DFT results

According to HSE06, SrPbSn2O6 (strontium lead tin oxide) in I-42m has a volume of 13.3 Å³ per atom.

According to EAM (force field), Cu4Ag2Al9 in C2/m (+0.75% uniaxial strain along [010]) has a volume of 15.6 Å³ per atom.

At the PBEsol level, cementite-type nickel carbide shows a volume of 9.0 Å³ per atom.

According to r²SCAN, Ga2CrTeO8 in Cmmm (+1.2% biaxial strain in the (001) plane) has a volume of 10.4 Å³ per atom.

At the PET-OMat-S (machine-learned potential) level, Cu5WSi4 (copper tungsten silicide) in P4/mmm shows a volume of 13.1 Å³ per atom.

According to MACE-MPA-0 (machine-learned potential), Re5Ga intermetallic in Cmmm has a volume of 15.1 Å³ per atom.

According to PBEsol, AgCO3 in R-3c ((0001) in-plane biaxial strain of +2%) has a volume of 11.3 Å³ per atom.

At the r²SCAN level, ordered Mg0.6Hg0.4S0.6Te0.4 in I-4m2 shows a volume of 27.7 Å³ per atom.

According to r2SCAN+rVV10, TiSn2Te2Se4 in C2/m ((001) in-plane biaxial strain of -1%) has a volume of 27.2 Å³ per atom.

According to r²SCAN, Cu4HF3 in Pm-3m has a volume of 10.7 Å³ per atom.

According to MACE-MPA-0 (machine-learned potential), Rb2InBiI6 (rubidium indium bismuth iodide) in R3 has a volume of 50.8 Å³ per atom.

According to r²SCAN, WAl8 in I4/mmm (-1% biaxial strain in the (001) plane) has a volume of 15.4 Å³ per atom.